gaseous MoO2(OH)2, name: dihydroxodioxomolybdenum
functional: CCSD(T)//ωB97X-D3(BJ)
remark: not checked against measurements
vertical IE: 11.57 eV
adiabatic ionization energy (AIE): 11.01 eV
vertical electron affinity (VEA): 0.06 eV
adiabatic electron affinity (AEA): 1.45 eV
anion VDE: 2.38 eV

gaseous NbH4, name: niobium tetrahydride
functional: CCSD(T)//ωB97X-D3(BJ)
remark: not checked against measurements
vertical IE: 8.30 eV
AIE (cation rearranges): 7.77 eV
vertical electron affinity (VEA): 1.50 eV
adiabatic electron affinity (AEA): 1.73 eV
anion VDE: 1.82 eV

gaseous BMe3(AsH3), name: (arsine)trimethylboron
functional: CCSD(T)//ωB97X-D3(BJ)
remark: not checked against measurements
vertical IE: 10.20 eV
adiabatic ionization energy (AIE): 9.03 eV
electron affinity (adiabatic, anion in loosely held pieces): 0.30 eV
VDE (anion optimizes to a loose complex of fragments): 2.28 eV

gaseous Re(NH2), name: amidorhenium
functional: B2GP-PLYP-D3(BJ)//ωB97X-D3(BJ)
remark: not checked against measurements
vertical IE: 7.24 eV
adiabatic ionization energy (AIE): 7.20 eV
vertical electron affinity (VEA): 0.47 eV

gaseous (CF3CO)2O, name: trifluoroacetic anhydride
functional: ωB97M-V//ωB97X-D3(BJ)
vertical IE: 11.95 eV
adiabatic ionization energy (AIE): 11.17 eV
adiabatic electron affinity (AEA): 1.22 eV

gaseous Co(SiH3)(CO)3, name: tricarbonyl(silyl)cobalt
functional: PBE0-D3(BJ)//ωB97X-D3(BJ)
remark: not checked against measurements; the double hybrid and the other functionals disagree
vertical IE: 8.06 eV
adiabatic ionization energy (AIE): 7.35 eV
vertical electron affinity (VEA): 1.06 eV
adiabatic electron affinity (AEA): 2.23 eV
anion VDE: 2.88 eV

gaseous Re(OMe), name: methoxorhenium
functional: ωB97M-V//ωB97X-D3(BJ)
remark: not checked against measurements
vertical IE: 7.51 eV
adiabatic ionization energy (AIE): 7.44 eV
vertical electron affinity (VEA): 0.60 eV
adiabatic electron affinity (AEA): 0.91 eV
anion VDE: 1.08 eV

gaseous Ti(NMe2), name: (dimethylamido)titanium
functional: PBE0-D3(BJ)//ωB97X-D3(BJ)
remark: not checked against measurements; a ground state's spin is unsure
vertical IE: 6.09 eV
adiabatic ionization energy (AIE): 5.89 eV
vertical electron affinity (VEA): 0.52 eV
adiabatic electron affinity (AEA): 0.57 eV

gaseous Cu(acac)(CO), name: (acetylacetonato)(carbonyl)copper
functional: PBE0-D3(BJ)//ωB97X-D3(BJ)
remark: not checked against measurements
vertical IE: 8.26 eV
adiabatic ionization energy (AIE): 7.91 eV

gaseous Mo(C6H6), name: (benzene)molybdenum
functional: CCSD(T)//ωB97X-D3(BJ)
remark: not checked against measurements
vertical IE: 5.93 eV
adiabatic ionization energy (AIE): 5.93 eV
vertical electron affinity (VEA): 0.57 eV
adiabatic electron affinity (AEA): 0.65 eV
anion VDE: 0.60 eV

gaseous ReO3(OMe), name: methoxotrioxorhenium
functional: ωB97M-V//ωB97X-D3(BJ)
remark: not checked against measurements
vertical IE: 11.74 eV
adiabatic ionization energy (AIE): 11.20 eV
adiabatic electron affinity (AEA): 1.56 eV

gaseous HfCl4, name: hafnium tetrachloride
functional: PBE0-D3(BJ)//ωB97X-D3(BJ)
remark: not checked against measurements
vertical IE: 11.47 eV
adiabatic ionization energy (AIE): 11.23 eV
vertical electron affinity (VEA): 0.54 eV
adiabatic electron affinity (AEA): 1.12 eV
anion VDE: 2.31 eV

gaseous V(NH2)4, name: tetraamidovanadium
functional: CCSD(T)//ωB97X-D3(BJ)
remark: not checked against measurements; a large triples correction
vertical IE: 7.31 eV
adiabatic ionization energy (AIE): 6.64 eV
anion VDE: 1.09 eV

gaseous [InH3]2, name: indium trihydride dimer
functional: PBE0-D3(BJ)//ωB97X-D3(BJ)
remark: not checked against measurements
vertical IE: 10.20 eV
adiabatic ionization energy (cation is a weakly bound complex of fragments): 7.78 eV
AEA (anion rearranges): 0.96 eV
anion vertical detachment energy (after anion rearrangement): 3.09 eV

gaseous B(O)Me, name: methyloxoboron
functional: PBE0-D3(BJ)//ωB97X-D3(BJ)
remark: not checked against measurements
vertical IE: 12.41 eV
adiabatic ionization energy (AIE): 11.92 eV

gaseous MgCl(SMe), name: chloro(methanethiolato)magnesium
functional: PBE0-D3(BJ)//ωB97X-D3(BJ)
remark: not checked against measurements
vertical IE: 8.98 eV
adiabatic ionization energy (AIE): 8.72 eV
vertical electron affinity (VEA): 0.36 eV
adiabatic electron affinity (AEA): 1.07 eV
anion VDE: 1.73 eV

gaseous [CuH]2, name: copper monohydride dimer
functional: B2GP-PLYP-D3(BJ)//ωB97X-D3(BJ)
remark: not checked against measurements; the double hybrid and the other functionals disagree
vertical IE: 9.23 eV

gaseous Mo(OAc)3, name: tris(acetato)molybdenum
functional: ωB97M-V//ωB97X-D3(BJ)
remark: not checked against measurements
vertical IE: 8.12 eV
adiabatic ionization energy (AIE): 7.25 eV
adiabatic electron affinity (AEA): 0.68 eV
anion VDE: 2.91 eV

gaseous Ru(Me-amd), name: (N,N'-dimethylacetamidinato)ruthenium
functional: ωB97M-V//ωB97X-D3(BJ)
remark: not checked against measurements; a ground state's spin is unsure; not a one-electron transition, so may not be a spectrum's first strong band
vertical IE: 6.29 eV

gaseous ReI, name: rhenium monoiodide
functional: ωB97M-V//ωB97X-D3(BJ)
remark: not checked against measurements; a ground state's spin is unsure
vertical IE: 7.62 eV
adiabatic ionization energy (AIE): 7.49 eV
adiabatic electron affinity (AEA): 2.12 eV

gaseous BaMe2, name: dimethylbarium
functional: CCSD(T)//ωB97X-D3(BJ)
remark: not checked against measurements
vertical IE: 6.94 eV
adiabatic ionization energy (AIE): 6.27 eV
vertical electron affinity (VEA): 0.54 eV
adiabatic electron affinity (AEA): 0.61 eV
anion VDE: 0.61 eV

gaseous GaHMe2, name: hydridodimethylgallium
functional: r²SCAN-D4//ωB97X-D3(BJ)
remark: this method's mean absolute error is over its lab check's limit
vertical IE: 9.59 eV

gaseous AlCl(NiPr2), name: chloro(diisopropylamido)aluminium
functional: PBE0-D3(BJ)//ωB97X-D3(BJ)
remark: not checked against measurements
vertical IE: 7.83 eV
adiabatic ionization energy (AIE): 6.22 eV
vertical electron affinity (VEA): 1.12 eV
adiabatic electron affinity (AEA): 1.62 eV
anion VDE: 2.07 eV

gaseous TiCl3(OSiMe3), name: trichloro(trimethylsiloxo)titanium
functional: ωB97M-V//ωB97X-D3(BJ)
remark: not checked against measurements
vertical IE: 10.77 eV
adiabatic ionization energy (AIE): 9.68 eV
vertical electron affinity (VEA): 1.77 eV
adiabatic electron affinity (AEA): 2.54 eV
anion VDE: 3.18 eV